DFT (PBEsol) gives tetragonal Pt2RhSc (space group P4/mmm) a directionally averaged resistivity–mean free path product of 7.764 10⁻¹⁶ Ω m², a basal-plane resistivity scaling figure of merit (ρ0λ) of 7.887 10⁻¹⁶ Ω m², a c-axis resistivity scaling figure of merit (ρ0λ) of 7.529 10⁻¹⁶ Ω m², a ν_VRH of 0.277, a polycrystalline P-wave velocity of 5.070 km/s and a transverse elastic wave velocity in the polycrystal of 2.817 km/s.
DFT (PBEsol) gives tetragonal PdMoTiHf (space group P4mm) a directionally averaged resistivity–mean free path product of 12.29 10⁻¹⁶ Ω m², a basal-plane resistivity scaling figure of merit (ρ0λ) of 10.60 10⁻¹⁶ Ω m², a c-axis resistivity scaling figure of merit (ρ0λ) of 18.06 10⁻¹⁶ Ω m², a ν_VRH of 0.344, a polycrystalline P-wave velocity of 4.847 km/s and a transverse elastic wave velocity in the polycrystal of 2.364 km/s.
DFT (PBEsol) predicts that rhombohedral InZnCuBa (space group R3m) has a directionally averaged resistivity–mean free path product of 15.12 10⁻¹⁶ Ω m², a basal-plane resistivity scaling figure of merit (ρ0λ) of 13.42 10⁻¹⁶ Ω m², a c-axis resistivity scaling figure of merit (ρ0λ) of 20.25 10⁻¹⁶ Ω m², a ν_VRH of 0.312, a polycrystalline P-wave velocity of 3.347 km/s and a transverse elastic wave velocity in the polycrystal of 1.750 km/s.
DFT (PBEsol) predicts that ScAuAg2 (space group I4/mmm) has a directionally averaged resistivity–mean free path product of 15.35 10⁻¹⁶ Ω m², a basal-plane resistivity scaling figure of merit (ρ0λ) of 12.10 10⁻¹⁶ Ω m², a c-axis resistivity scaling figure of merit (ρ0λ) of 33.11 10⁻¹⁶ Ω m², a ν_VRH of 0.335, a polycrystalline P-wave velocity of 4.099 km/s and a transverse elastic wave velocity in the polycrystal of 2.040 km/s.
DFT (PBEsol) predicts that MgSc2Hf (space group P4/mmm) has a directionally averaged resistivity–mean free path product of 16.07 10⁻¹⁶ Ω m², a basal-plane resistivity scaling figure of merit (ρ0λ) of 12.08 10⁻¹⁶ Ω m², a c-axis resistivity scaling figure of merit (ρ0λ) of 47.35 10⁻¹⁶ Ω m², a ν_VRH of 0.256, a polycrystalline P-wave velocity of 4.521 km/s and a transverse elastic wave velocity in the polycrystal of 2.591 km/s.
DFT (PBEsol) gives tetragonal Ag2ScSb (space group P4/mmm) a directionally averaged resistivity–mean free path product of 18.08 10⁻¹⁶ Ω m², a basal-plane resistivity scaling figure of merit (ρ0λ) of 14.94 10⁻¹⁶ Ω m², a c-axis resistivity scaling figure of merit (ρ0λ) of 31.16 10⁻¹⁶ Ω m², a ν_VRH of 0.327, a polycrystalline P-wave velocity of 4.125 km/s and a transverse elastic wave velocity in the polycrystal of 2.093 km/s.
r2SCAN meta-GGA gives tetragonal Co2YSi2 (space group I4/mmm) (cell parameters taken from YAu2Si2) a directionally averaged resistivity–mean free path product of 12.86 10⁻¹⁶ Ω m², a basal-plane resistivity scaling figure of merit (ρ0λ) of 12.40 10⁻¹⁶ Ω m² and a c-axis resistivity scaling figure of merit (ρ0λ) of 13.89 10⁻¹⁶ Ω m².
DFT (PBEsol) gives tetragonal Cu2ScY (space group P4/mmm) a directionally averaged resistivity–mean free path product of 11.26 10⁻¹⁶ Ω m², a basal-plane resistivity scaling figure of merit (ρ0λ) of 10.39 10⁻¹⁶ Ω m², a c-axis resistivity scaling figure of merit (ρ0λ) of 13.55 10⁻¹⁶ Ω m², a ν_VRH of 0.316, a polycrystalline P-wave velocity of 4.764 km/s and a transverse elastic wave velocity in the polycrystal of 2.472 km/s.
DFT (PBEsol) gives tetragonal AlCuNi2 (space group I-4m2) a directionally averaged resistivity–mean free path product of 8.819 10⁻¹⁶ Ω m², a basal-plane resistivity scaling figure of merit (ρ0λ) of 11.85 10⁻¹⁶ Ω m², a c-axis resistivity scaling figure of merit (ρ0λ) of 5.836 10⁻¹⁶ Ω m², a ν_VRH of 0.327, a polycrystalline P-wave velocity of 6.067 km/s and a transverse elastic wave velocity in the polycrystal of 3.077 km/s.
DFT (PBEsol) gives TaPdZn2 (space group P4/mmm) a directionally averaged resistivity–mean free path product of 11.62 10⁻¹⁶ Ω m², a basal-plane resistivity scaling figure of merit (ρ0λ) of 11.09 10⁻¹⁶ Ω m², a c-axis resistivity scaling figure of merit (ρ0λ) of 12.86 10⁻¹⁶ Ω m², a ν_VRH of 0.359, a polycrystalline P-wave velocity of 4.483 km/s and a transverse elastic wave velocity in the polycrystal of 2.103 km/s.
DFT (PBEsol) predicts that YPt2Cu (space group P4/mmm) has a directionally averaged resistivity–mean free path product of 28.48 10⁻¹⁶ Ω m², a basal-plane resistivity scaling figure of merit (ρ0λ) of 31.23 10⁻¹⁶ Ω m², a c-axis resistivity scaling figure of merit (ρ0λ) of 24.21 10⁻¹⁶ Ω m², a ν_VRH of 0.320, a polycrystalline P-wave velocity of 4.284 km/s and a transverse elastic wave velocity in the polycrystal of 2.202 km/s.
DFT (PBEsol) gives tetragonal SnScAg2 (space group P4/mmm) a directionally averaged resistivity–mean free path product of 11.94 10⁻¹⁶ Ω m², a basal-plane resistivity scaling figure of merit (ρ0λ) of 13.29 10⁻¹⁶ Ω m², a c-axis resistivity scaling figure of merit (ρ0λ) of 9.929 10⁻¹⁶ Ω m², a ν_VRH of 0.330, a polycrystalline P-wave velocity of 4.154 km/s and a transverse elastic wave velocity in the polycrystal of 2.094 km/s.
DFT (PBEsol) gives tetragonal Ni3Sb (space group I4/mmm) a directionally averaged resistivity–mean free path product of 8.114 10⁻¹⁶ Ω m², a basal-plane resistivity scaling figure of merit (ρ0λ) of 9.158 10⁻¹⁶ Ω m², a c-axis resistivity scaling figure of merit (ρ0λ) of 6.608 10⁻¹⁶ Ω m², a ν_VRH of 0.360, a polycrystalline P-wave velocity of 5.240 km/s and a transverse elastic wave velocity in the polycrystal of 2.449 km/s.
DFT (PBEsol) gives rhombohedral ZnTi2N (space group R-3m) a directionally averaged resistivity–mean free path product of 10.89 10⁻¹⁶ Ω m², a basal-plane resistivity scaling figure of merit (ρ0λ) of 10.30 10⁻¹⁶ Ω m², a c-axis resistivity scaling figure of merit (ρ0λ) of 12.31 10⁻¹⁶ Ω m², a ν_VRH of 0.281, a polycrystalline P-wave velocity of 6.646 km/s and a transverse elastic wave velocity in the polycrystal of 3.669 km/s.
DFT (PBEsol) gives rhombohedral Cu2SrGe (space group R-3m) a directionally averaged resistivity–mean free path product of 16.04 10⁻¹⁶ Ω m², a basal-plane resistivity scaling figure of merit (ρ0λ) of 13.26 10⁻¹⁶ Ω m², a c-axis resistivity scaling figure of merit (ρ0λ) of 27.65 10⁻¹⁶ Ω m², a ν_VRH of 0.281, a polycrystalline P-wave velocity of 4.208 km/s and a transverse elastic wave velocity in the polycrystal of 2.323 km/s.
DFT (PBEsol) gives tetragonal Ni2RuMo (space group I4/mmm) a directionally averaged resistivity–mean free path product of 5.778 10⁻¹⁶ Ω m², a basal-plane resistivity scaling figure of merit (ρ0λ) of 5.675 10⁻¹⁶ Ω m², a c-axis resistivity scaling figure of merit (ρ0λ) of 5.995 10⁻¹⁶ Ω m², a ν_VRH of 0.312, a polycrystalline P-wave velocity of 6.407 km/s and a transverse elastic wave velocity in the polycrystal of 3.350 km/s.